Simulation summary

Calculations on interstitial N near the interface of HfO2/SiO2 on Si(001) (model 2) (0.3 Å into the amorphous SiO2 from interface 3, the second interface of SiO2 with HfO2, bonded to 1 Hf + 1 O + 1 Si at charge 0, bonded to 1 O + 2 Si at charge -1, Fermi level at the VBM of Si, against N2 molecules) with r2SCAN (remark: one site in one model; not checked against measurements) yield a defect formation energy in charge state 0 of 3.22 eV.
With rev-vdW-DF2, we obtain for N(CH3)2 adsorbed on Al-terminated NiAl(100) (remark: this method missed its lab check) a formation energy w.r.t. CH4(g) + NH3(g) + H2(g) of 0.38 eV.
With r2SCAN, we obtain for In_Al near the a-Al2O3/a-In3GaZn2O8 interface (2.3 Å into the amorphous Al2O3 from interface 1, at a site bonded to 4 O, Fermi level at the VBM of amorphous In3GaZn2O8, against tetragonal In and fcc Al) (remark: one site in one model; not checked against measurements) a defect formation energy in charge state 0 of 4.38 eV.
Calculations on RuO3(OH)/RuAl(110) with mixed Al/Ru termination with optB88-vdW//rev-vdW-DF2 (remark: the same calculation in rev-vdW-DF2 missed its lab check) yield a formation energy (reference species: Ru(s), H2O(g), H2(g)) of -0.45 eV.